Calculations on an O atom (neighbours Zn at 1.97 Å (which has 4 O), Zn at 1.97 Å (4 O), Zn at 2.05 Å (4 O), In at 2.20 Å (6 O)) in a-InGaZnO<sub>4</sub> obtained at a quenching rate of 270 K ps⁻¹ (melt-quench model no. 4, without defects, 1 eV smearing, energy calibration from the experimental ZnO peak position) with LAK with a full core hole on r²SCAN geometries (remark: not checked against measurements; a learned potential made the glass) yield a peak cross-section of the O K-edge absorption (1st of 3 peaks) of 1.09 Mb, a peak cross-section of the O K-edge absorption (2nd of 3 peaks) of 0.77 Mb and a peak cross-section of the O K-edge absorption (3rd of 3 peaks) of 0.44 Mb.